Calculated properties

crystal  space group  theory  result
Cu3S3TeV  R3m, rhombohedral  r²SCAN shifted to the HSE06 gap  refractive index perpendicular to the c axis at 589 nm 3.50; refractive index along the c axis at 589 nm 3.76
Ga3La2Pd4Sb  P-4m2, tetragonal  DFT (r2SCAN)  plasma frequency 3.78 eV; Fermi velocity v_F (rms) 4.27 ×10⁵ m/s; ρλ 16.6 ×10⁻¹⁶ Ω m²; minimum plasma frequency 2.21 eV; largest principal value of ω_p 4.35 eV; ρ × λ (best axis) 12.4 ×10⁻¹⁶ Ω m²
Ag3Sb  Pmmn, orthorhombic  DFT (r2SCAN)  average atomic basin volume of silver from Bader analysis 18.0 Å^3; average atomic basin volume of antimony from Bader analysis 23.8 Å^3
BiGa2IrO8  Cmmm, orthorhombic  DFT (r2SCAN)  magnetic moment 0.00 μB/atom